Computed values

Task: estimate the SevenNet-0 (machine-learned potential) result for Al<sub>2</sub>Ga<sub>3</sub>N<sub>3</sub>As<sub>2</sub> (C2, #5) ((001) biaxial strain, ε = +1.5%).
Answer: strain energy 2.166 meV/atom and average of the two in-plane principal stresses (tension taken as positive) 1.510 GPa